Calculated properties

TiN(111), with a full layer of O in the places of the next N, and H on one O in three, surface O atom (bonded to 3 Ti, and to Zn of the adsorbate; 0.1 Å below the adsorbate-free surface's top heavy atom; one of 3 alike) beside the adsorbed product of the step O-H* + ZnEt2 → O-ZnEt* + C2H6, coverage 1.08 per nm² by r2SCAN on r2SCAN+rVV10 geometries (remark: an idealized termination; the product may have lower forms) -> O Bader charge (ground state) -1.27 e, O Bader charge (core-hole state, incl. hole charge) -0.83 e, highest minus lowest initial-state O 1s core-level shift (CLS) among like atoms 0.16 eV
amorphous In-Ga-Zn oxide (In:Ga:Zn = 2:3:1), O atom (bonded to 2 Ga and 1 Zn; 2.74 Å from the defect) at interstitial H (charge -1; as H on metal; nearest metals Ga at 1.6 Å, Ga at 2.3 Å, Ga at 2.5 Å, Ga at 2.7 Å and Ga at 3.0 Å) by LAK on r2SCAN geometries (remark: such values missed their lab check; a learned potential made the glass; usually not the lowest form at this charge) -> ¹⁷O QCC (C_Q) 4.76 MHz
monoclinic hafnium oxide (space group P21/c), interstitial nitrogen atom paired with a substitutional tin impurity at the hafnium site, spin-1/2 center with charge 0 and roughly C1 symmetry by DD-PBE0 on HSE06 geometries -> total spin population on the Hf atoms 0.03 electrons, total spin population on the N atoms 0.54 electrons, total spin population on the O atoms 0.44 electrons, total spin population on the Sn atoms 0.00 electrons
hexagonal zirconium (space group P63/mmc), bound vacancy–carbon pair, C adjacent to 6 Zr by DFT-r2SCAN (remark: rough, from a coarse k-mesh) -> trace of the relaxation volume tensor -0.7 Å^3
zircon-type hafnium silicate, substitutional yttrium impurity at the hafnium site paired with a substitutional fluorine impurity at the oxygen site, charge +1, spin 1/2, about Cs symmetry, nucleus: O with 1 Si at 1.60 Å and 2 Hf at 2.14 to 2.30 Å, 2.66 Å from the atom with the most spin, mean of 2 alike by DFT-HSE06 (remark: the sign means little, as η is near 1) -> nuclear quadrupole coupling constant of ¹⁷O -2.51 MHz, EFG asymmetry parameter η 0.92
hydroxylated hexagonal La2O3(0001), with 10.0 OH per nm², reaction O-H* + TiCl4 → O-TiCl3* + HCl (first ligand exchange), 1.20 nm² cell by r2SCAN+rVV10 (remark: this method missed its lab check on barriers; other bonds change too; the path ends above the lowest product, and the step's own rise may be far lower; the products lie above the transition state; the saddle covers only part of the step) -> max(Ej − Ei) over all states i and later states j of the reaction path, including the desorbed state 2.09 eV
MoC (space group P-6m2), F trapped at a vacancy of C, F next to 6 Mo and 8 C, including the vacancy's formation, F taken from F2 gas, removed C referred to the pure element by r2SCAN+rVV10 on rescaled r2SCAN geometries (remark: not checked against measurements) -> solution energy without ZPE correction -0.82 eV, solution energy with zero-point vibrational energy (ZPVE) evaluated at the r2SCAN level -0.79 eV
reaction Rh(MeCp)(chd)* → Rh(MeCp)* + chd* on Rh(211) precovered with 11.2 H per nm², 1.78 nm² cell, chd: 1,3-cyclohexadiene by optB88-vdW//rev-vdW-DF2 (remark: the same calculation in rev-vdW-DF2 missed its lab check on clean surfaces' barriers; DFT didn't follow the whole path; an earlier saddle may be higher; the clean surface's value is doubtful; it binds differently on the clean surface) -> change in apparent activation energy relative to the clean surface, both measured from the gas phase 1.68 eV